Simulation summary

The reaction O-H* + HfCl4 → O-HfCl3* + HCl at a full inhibitor layer of (dimethylamino)trimethylsilane (bound by SiMe3(NMe2) + H* → SiC3H9* + C2H7N; 3.4 per nm²), less one molecule per cell, on amorphous InGaZnO4 surface bearing 6.9 OH groups per nm² (1.16 nm² cell, gas at 10 Pa) was studied in transition-state theory on optB88-vdW//r2SCAN+rVV10 (remark: not checked against measurements; from a constrained structure, not a true saddle; one patch of a glass that a learned potential made; the rate leaves out the wait in a deeper state, so may be far too fast; the slab has a lower form; the top may be a constrained point on the way into the layer; with estimated vibrations), where its log10 of the net rate per site in s⁻¹, ignoring competing reactions (150 °C) equals 1.8, its log10 of the net rate per site in s⁻¹, ignoring competing reactions (250 °C) equals 1.3 and its log10 of the net rate per site in s⁻¹, ignoring competing reactions (350 °C) equals 1.0.
Within r2SCAN meta-GGA, a single Al vacancy on Al3Sc(111) (L1_2 phase, Al/Sc termination) (ideal cut) (remark: not checked against measurements) is found to have an effective formation energy (against the bulk, stoichiometric crystal at 300 °C) of 1.03 eV.
Within r2SCAN+rVV10, a bilayer van der Waals heterostructure of PtS2 on GaS in the antiparallel AbbA BaC configuration (sites lettered from the bottom, anions in capitals, strained to a common lattice) (remark: not checked against measurements) is found to have an interlayer spacing between the facing atomic planes of 3.131 Å, an electrostatic potential step (vacuum above minus below) of -93.6 mV, an interlayer shear mode of rigid layers of 15.7 cm-1, an interlayer breathing mode of rigid layers of 30.3 cm-1 and an electron transfer from the lower layer to the upper of 2.78 ×10¹² cm⁻².
CH3NCHCH* on Co/Si-terminated CoSi(100) was studied in RPBE//rev-vdW-DF2 (remark: the same calculation in rev-vdW-DF2 missed its lab check), where its formation energy (against CH4(g), NH3(g) and H2(g)) equals 4.07 eV.
The reaction 1/2 N2(g) → N(surface) on bare Cu(110) following nitrogen adsorption, 11.2 × 10¹⁴ cm⁻² N added (0.72 nm² cell) was studied in r2SCAN+rVV10 (remark: this method missed its lab check; a rebuilt layer, which a real surface needn't reach), where its mean reaction energy (from zero up to this coverage) equals 0.51 eV and its mean reaction energy (from 8.4 per nm² up to this coverage) equals 0.87 eV.
the elementary step SiClF3* → SiF3* + Cl* on the Si-terminated (011) surface of PtSi (axes b < a < c) was studied in rev-vdW-DF2, where its Si-Cl distance in the transition state (breaking bond) equals 2.19 Å, its magnitude of the transition state's imaginary frequency (rigid slab) equals 49 cm-1, its net Bader charge on the adsorbate in the transition state equals -0.28 e and its zero-point correction to the forward barrier equals -0.03 eV.
O vacancy with added Cl near the amorphous SiO2/amorphous InGaZnO4 interface (6.4 Å into the amorphous InGaZnO4 from interface 1) was studied in r2SCAN meta-GGA (remark: one site in one model; a nearby site is lower; a lower state of another sort isn't counted; a lower structure may be missing; not checked against measurements), where its binding energy (positive if bound) relative to a free Cl atom (Fermi level at the VBM of amorphous InGaZnO4) equals 1.80 eV, its binding energy (positive if bound) relative to a free Cl atom (Fermi level at mid-gap of amorphous InGaZnO4) equals 2.56 eV and its binding energy (positive if bound) relative to a free Cl atom (Fermi level at the CBM of amorphous InGaZnO4) equals 3.32 eV.
the [Zn(C3H2O4)(OH)(H2O)4]⁻ anion in water (octahedral, singlet, ligand bound by 1 carboxyl O; ligand, in any protonation state: malonate) was studied in B3LYP-D4/C-PCM with 12 explicit outer waters, where its mean bond length from Zn to the ligand's carboxyl O equals 2.158 Å, its mean bond length from Zn to hydroxide equals 2.016 Å, its mean bond length from Zn to water equals 2.179 Å, its number of hydrogen bonds donated to the outer waters equals 6 and its number of hydrogen bonds accepted from the outer waters equals 9.
Within transition-state theory on r2SCAN+rVV10 (no better than guessing on published processes), the initial uptake of HfCl4 with no inhibitor on bare Cu(111) versus amorphous Al2O3 with 7.2 F per nm² (precursor at 10 Pa) (remark: this method missed its lab check on sticking probabilities; first steps on ideal surfaces, not a film's selectivity; one patch of a glass that a learned potential made; the limits are for a further step that takes 1 s or no time; the slab has a lower form; this approach missed its lab check on selectivity) is found to have a lower limit of log10 of the uptake rate on Cu(111) over that on fluorinated Al2O3 (150 °C) of -3.0, a lower limit of log10 of the uptake rate on Cu(111) over that on fluorinated Al2O3 (250 °C) of -4.8, a lower limit of log10 of the uptake rate on Cu(111) over that on fluorinated Al2O3 (350 °C) of -7.2, a upper limit of log10 of the uptake rate on Cu(111) over that on fluorinated Al2O3 (150 °C) of 0.0, a upper limit of log10 of the uptake rate on Cu(111) over that on fluorinated Al2O3 (250 °C) of 0.7 and a upper limit of log10 of the uptake rate on Cu(111) over that on fluorinated Al2O3 (350 °C) of 3.4.
a freestanding (110)-oriented tetragonal HfO2 (P42/nmc) thin film with a thickness of 4 cation layers (indexed on a 3.6 × 3.6 × 5.2 Å cell, bare, held to its symmetry) was studied in r2SCAN on r2SCAN+rVV10 geometries (remark: not checked against measurements), where its energy of the crystal that it was cut from relative to the bulk monoclinic (P21/c) phase equals 147.5 meV per cation.
the OH⁻ + AlH(OH) fragmentation channel in DEA to gaseous AlH(OH)2 was studied in PBE0-D3(BJ)//ωB97X-D3(BJ) (remark: not checked against measurements), where its thermochemical threshold energy at 0 K equals 3.71 eV.
Within HSE06 hybrid DFT, a substitutional Fe impurity at the Zr site in m-zirconia (in its lowest form at each charge) (remark: not checked against measurements) is found to have a relaxation volume (charge -1, Fermi level at the valence band top) of -2.4 Å³ and a relaxation volume (charge -1, Fermi level at the conduction band bottom) of -1.8 Å³.
the TiBr4/SiH2Cl2 thermal ALD process for TiSi on Si-terminated TiSi(210) (b < c < a setting) (doses: 10 Pa for 2 s then 100 Pa for 10 s, with 5 s purges) was studied in a mean-field microkinetic model on r2SCAN+rVV10//rev-vdW-DF2 (worse than guessing on published processes) (remark: this model missed its lab check; no growth of TiSi; that may be false, as this functional puts deposition too far uphill), where its net Si growth per cycle (400 °C) equals 0.00 atoms/nm² and its net Ti growth per cycle (400 °C) equals 0.00 atoms/nm².
An In atom (bonded to 5 O; 3.68 Å from the defect) at an O vacancy (charge 0; the missing O was bonded to 3 In and 1 Zn; nearest metals In at 1.7 Å, In at 1.9 Å, Zn at 2.2 Å, In at 2.7 Å and In at 3.5 Å) in amorphous In-Ga-Zn-O (In:Ga:Zn = 5:1:3) was studied in HSE06 on r2SCAN geometries (remark: such values missed their lab check, which had only other elements; a learned potential made the glass), where its quadrupole coupling C_Q of ¹¹⁵In equals -178 MHz.
a threefold-coordinated Si site (two Si neighbors, one O neighbor) with H added to its dangling bond near the HfO2/Si(001) boundary (0.6 Å into the Si from interface 2, the lower (001) face of Si against HfO2) was studied in r2SCAN meta-GGA (remark: one site in one model; this method missed its lab check), where its Si-H bond length (charge state 0) equals 1.490 Å, its harmonic Si-H stretch wavenumber (charge state 0) equals 2161 cm-1, its anharmonic Si-H stretch wavenumber (charge state 0) equals 2088 cm-1, its harmonic Si-D stretch wavenumber (charge state 0) equals 1555 cm-1 and its anharmonic Si-D stretch wavenumber (charge state 0) equals 1517 cm-1.
A gain peak (mostly the Si-H stretch of SiH bonded to three Si) in the infrared difference spectrum (after less before, reacting groups only, field normal to the surface, 20 cm-1 line width) of the step BH3(g) → BH2* + H* (at neighbouring atoms of two dimers in one row (bare Si and bare Ge)) on clean Si(001)-2×1 (2.4 nm² cell) was studied in r2SCAN+rVV10 (remark: the product may have lower forms), where its harmonic wavenumber equals 2159 cm-1.
Within r2SCAN ΔSCF on HSE06+D3(BJ) geometries, the mean line of the regular Hf atoms inside the amorphous HfO2 in a stack of single-layer WSe2 with an amorphous HfO2 overlayer (remark: one small model of the interface) is found to have a difference of the Hf 4f binding energy from that of gaseous HfF4 (the solid's counted from the valence band maximum of monolayer WSe2, and the gas's from the vacuum level) of -9.08 eV.
wurtzite AlN with Sc on 8.33% of the cation sites ((0001) film at +1% biaxial strain, one quasi-random Al44Sc4N48 cell, single domain) was studied in r2SCAN+rVV10 (remark: not checked against measurements), where its piezoelectric constant d33,f of a clamped film (along its normal) equals 6.57 pm/V.
Within r2SCAN meta-GGA, a free-standing (101) nanofilm (thickness 0.75 nm) of tetragonal dimolybdenum nitride [I4_1/amd] (12 atomic layers, both faces Mo-terminated and cut 0.94 Å above the next Mo/N layer, 300 K, current along [1-1-1]) (remark: not checked against measurements) is found to have a ballistic conductance per width of 5.32 G₀/nm, a ballistic conductance per cross-sectional area of 0.550 ×10¹⁵ S/m², a ratio to the bulk's ballistic conductance per area of 0.618 and a ratio to the bulk's conductivity (at the same constant relaxation time) of 0.354.
a freestanding (101)-oriented tetragonal ZrO2 (P42/nmc) thin film with a thickness of 6 cation layers (indexed on a 3.6 × 3.6 × 5.2 Å cell, bare, doped with 1 La for Zr and 1 interstitial H per 45 Å² cell, dopants in the outermost cation layer) was studied in r2SCAN+rVV10 (remark: not checked against measurements), where its mean effective coordination number of La equals 7.0, its mean bond length of La equals 2.462 Å, its mean Bader charge of La equals 2.19 e, its shortest distance from La to H equals 3.79 Å and its mean change in the bond vectors far from the dopants equals 0.03 Å.
dissociation of adsorbed CH3C(C)CH2 into CH2C(C)CH2* and H* on Al-terminated Al3Ta(110) was studied in RPBE//rev-vdW-DF2, where its activation barrier from the adsorbed reactant equals 1.34 eV.
the Σ3(441)/(225)[1-10] asymmetric tilt GB in bcc Mo was studied in r2SCAN meta-GGA (remark: this method missed its lab check), where its grain boundary energy equals 1.892 J/m² and its excess volume per area equals 0.24 Å.
A Si dangling bond (backed by three Si, a model of the Pb1 centre) near the interface of interface between SiO2 and Si(001) in model 2 (1.1 Å into the Si from interface 2) was studied in TASK (remark: one site in one model; shallow levels aren't counted), where its stable charge with the Fermi level at the VBM of Si equals 0.00 e and its stable charge with the Fermi level at the CBM of Si equals -1 e.
Within transition-state theory with Eckart tunneling on PW6B95-D3(BJ)//ωB97X-D3(BJ), the gas-phase reaction MoOCl4 + SiF(OSiH3)3 → Mo(OSi(OSiH3)3)Cl4F (second reactant: a molecular model of a fluoride; surface modeled: silica) (remark: not checked against measurements) is found to have a log10 of the rate constant in cm³ molecule⁻¹ s⁻¹ (100 °C, high-pressure limit) of -32.7, a log10 of the rate constant in cm³ molecule⁻¹ s⁻¹ (200 °C, high-pressure limit) of -29.3, a log10 of the rate constant in cm³ molecule⁻¹ s⁻¹ (300 °C, high-pressure limit) of -27.0 and a log10 of the rate constant in cm³ molecule⁻¹ s⁻¹ (400 °C, high-pressure limit) of -25.4.
An O atom (bonded to 1 In, 1 Ga and 2 Zn; 3.95 Å from the defect) at an O vacancy holding one H (charge -1; as H on metal; the missing O was bonded to 1 In, 1 Ga and 1 Zn; nearest metals Ga at 1.7 Å, In at 2.1 Å, Zn at 2.5 Å, Ga at 2.9 Å and Ga at 3.1 Å) in amorphous In-Ga-Zn oxide (In:Ga:Zn = 1:2:1) was studied in HSE06 on r2SCAN geometries (remark: such values missed their lab check; a learned potential made the glass; it may ionize in a larger cell; metals trap two of the electrons, and in HSE06 such forms are almost never as stable as charge +1), where its quadrupole coupling C_Q of ¹⁷O equals -2.03 MHz.
Within r2SCAN with HSE06 band edges + a polaron self-interaction correction, Ga on Hf's site in HfZrO4 [Cmmm] (in the growth that favours it most, with chemical potentials relative to the elements of -3.57 eV for Ga and -9.21 eV for Hf) (remark: the host itself is unstable; the chemical potentials are unsure; not checked against measurements) is found to have a formation energy with Fermi level at valence band top (charge 0) of 2.21 eV.
the gas-phase dissociative ionization e⁻ + GaMe(vinyl) → GaMe + C2H3⁺ + 2 e⁻ was studied in B2GP-PLYP-D3(BJ)//ωB97X-D3(BJ) (remark: not checked against measurements), where its thermochemical threshold energy at 0 K equals 10.37 eV.
A substitutional La impurity at the W site in 2H-tungsten diselenide [P6_3/mmc] was studied in HSE06 hybrid DFT, where its distance from the La atom to its nearest neighbour, Se (charge 0) equals 2.79 Å, its displacement of the La atom from the lattice site (charge 0) equals 0.01 Å, its distance from the La atom to its nearest neighbour, Se (charge -2) equals 2.77 Å, its displacement of the La atom from the lattice site (charge -2) equals 0.00 Å, its distance from the La atom to its nearest neighbour, Se (charge -3) equals 2.77 Å and its displacement of the La atom from the lattice site (charge -3) equals 0.03 Å.
Within PBE0-D3(BJ)/SMD//B3LYP-D4, the aqueous reaction CH3C(O)OOH + H16OSi10 (SMILES O[SiH]1[SiH]2[SiH2][SiH]3[SiH2][SiH]([SiH2]2)[SiH2][SiH]1[SiH2]3) → CH3COOH + H16O2Si10 (SMILES O[Si]1(O)[SiH]2[SiH2][SiH]3[SiH2][SiH]([SiH2]2)[SiH2][SiH]1[SiH2]3) (undissociated molecules at 1 mol/L in pure water, no explicit solvent) (remark: checked against only a few measurements) is found to have a Gibbs energy of reaction at 25 °C of -425.9 kJ/mol.
Within transition-state theory on rev-vdW-DF2//r2SCAN+rVV10, the reaction C4H10O3P* → C4H10O2P* + O* at a full inhibitor layer of butylphosphonic acid (bound by BuPO3H2 → PC4H10O3* + H*; 3.8 per nm²) on bare C54-TiSi2(001) (1.57 nm² cell) (remark: r2SCAN+rVV10 missed its lab check on layers' densities and losses; a higher saddle may lie on the way; the slab has a lower form) is found to have a Arrhenius activation energy of the forward reaction (250 °C) of 1.46 eV, a log10 of the rate constant of the forward reaction in s⁻¹ (250 °C) of -0.8 and a log10 of the forward rate per site in s⁻¹, ignoring the reverse reaction (250 °C) of -0.8.
the gas-phase reaction WF6 + Si(OCH3)(OSiH3)3 → W(CH3O)F5 + SiF(OSiH3)3 (second reactant: a molecular model of a methoxy group; surface modeled: silica) was studied in PBE0-D3(BJ)//ωB97X-D3(BJ) (remark: not checked against measurements), where its reaction enthalpy at 298 K equals -54.2 kJ/mol.
Within ωB97X-D3(BJ), gaseous c-C4H7F (name: fluorocyclobutane) is found to have a zero-point energy of 2.838 eV.